Computed values

orthorhombic BaPbO3 (110)/hexagonal AlN (10-10) was studied in r²SCAN+rVV10, where its separation work equals 2.13 J/m2, its shortest nearest-neighbor distance across the interface equals 1.77 angstrom and its interface dipole equals -1.20 eV.